DFT results

orthorhombic Ir₃Au₂In₈ in Cmmm, no. 65
functional: r2SCAN meta-GGA
total DOS at the Fermi energy calculated with SOC: 0.30 per eV per atom

monoclinic Ba₆PoSe₅ in C2/m, no. 12
functional: r²SCAN+rVV10
calculated Eg^dir: 2.27 eV
calculated Eg (with SOC): 1.69 eV

monoclinic Na₃CeY₂S₆ in C2/m, no. 12
functional: HSE06 hybrid DFT
calculated Eg^dir: 2.91 eV

orthorhombic TaMo₃ in Immm, no. 71
functional: r2SCAN meta-GGA
Im ε_inter at ħω = 3 eV: 24
Im ε_inter at ħω = 5 eV: 21

SrAl8 in I4/mmm
functional: r2SCAN meta-GGA
n(Al 3p) per atom summed over filled states: 2.1
occupied Al 3p band center relative to the Fermi level: -3.82 eV

CuMoO4-III in P-1
functional: r²SCAN shifted to the HSE06 gap
direct absorption onset at α = 1 μm⁻¹: 3.26 eV
calculated excess of the optical onset over the energy gap: 0.03 eV
direct absorption onset at α = 10 μm⁻¹: 3.45 eV
coefficient of direct absorption for 589 nm light: 0.00 per μm
limiting efficiency of a 0.5-micrometre-thick solar cell based on the direct absorption spectrum: 2.4 %

rhombohedral K₂RhTe₃O₁₂ in R3̄m, no. 166
functional: r2SCAN meta-GGA
electric field gradient Vzz at K: 0.35 ×10²¹ V/m²
ηQ(K): 0.22
size of the K NMR quadrupolar coupling CQ: 0.512 MHz
frequency of the uppermost K NQR line: 0.258 MHz
electric field gradient Vzz at Rh: -16.4 ×10²¹ V/m²
ηQ(Rh): 0.15

orthorhombic ScHf₂Sb in Cmcm, no. 63
functional: r2SCAN meta-GGA
bulk modulus: 94 GPa

monoclinic Sr₃In₃Al in C2/m, no. 12
functional: r2SCAN meta-GGA
remark: metallic, and in good metals electrons carry most of the heat
Pugh's ratio B/G: 2.00
longitudinal wave speed cL: 3.50 km/s
transverse sound velocity: 1.92 km/s
average sound speed v_avg: 2.14 km/s
TD: 200 K
minimum phonon thermal conductivity: 0.40 W m⁻¹ K⁻¹

tetragonal Sr₈Fe₈O₂₃ in I4/mmm, no. 139
functional: r²SCAN+U
total magnetic moment per atom: 0.67 μB/atom

rhombohedral Cu₄InP₁₀ in R3m, no. 160
functional: r2SCAN meta-GGA
Drude plasma frequency: 2.21 eV
root-mean-square Fermi velocity: 3.13 ×10⁵ m/s
ρ0λ product: 37.1 ×10⁻¹⁶ Ω m²
minimum plasma frequency: 1.99 eV
plasma frequency along the direction where it is highest: 2.32 eV
resistivity × MFP along the best axis: 35.7 ×10⁻¹⁶ Ω m²

tetragonal LaMgPH₂ in P4mm, no. 99
functional: r2SCAN meta-GGA
Mg–H nearest-neighbor distance: 2.06 Å
Mg–P nearest-neighbor distance: 2.53 Å
La–H nearest-neighbor distance: 2.58 Å

triclinic C₁₆H₂₀FNO₂ in P1, no. 1
functional: r²SCAN+rVV10
m*_DOS (electrons): 5.3 m_0
Nc at 300 K: 3e+20 cm^-3
energy separation between the two lowest conduction bands: 0.05 eV
hole eff. mass: 40 m_0
effective hole mass for density of states calculations: 14 m_0
valence-band effective DOS at 300 K: 1.3e+21 cm^-3

orthorhombic ScCoAl in Pnma, no. 62
functional: r2SCAN meta-GGA
DOS at the Fermi level: 0.72 per eV per atom

tetragonal HfZrO₄ in I4₁md, no. 109
functional: r2SCAN meta-GGA
n(Hf 5d) per atom summed over filled states: 1.6
barycentre of the filled part of the Hf 5d band referenced to the valence band edge Ev: -3.28 eV
n(Zr 4d) per atom summed over filled states: 1.7
barycentre of the filled part of the Zr 4d band referenced to the valence band edge Ev: -3.29 eV
n(O 2p) per atom summed over filled states: 4.9
barycentre of the filled part of the O 2p band referenced to the valence band edge Ev: -2.28 eV

tetragonal Zr₄NbTe₄ in I4/m, no. 87
functional: r2SCAN meta-GGA
spectral width of the hyperbolic regime: 0.00 eV
average interband contribution to Im(ε) in the 800–2500 nm range: 32